Computed values

Task: estimate the PET-MAD-S 1.6 (machine-learned potential) result for Ru3Al5 in Cmm2, no. 35 (remark: without LO-TO splitting).
Answer: highest optical phonon frequency at Γ 405 cm^-1